bilayer of α-In2Se3-type Al2Se3 (fourfold side up) on α-In2Se3-type Al2Se3 (fourfold side down) in AbBcA CaBbC stacking, stacking listed bottom to top, anions in uppercase; optB86b-vdW (remark: not checked against measurements; sensitive to the choice of valence shells); energy above the AbBcA BcAaB stacking 10.09 meV per unit cell; interlayer distance between facing atomic planes 3.274 Å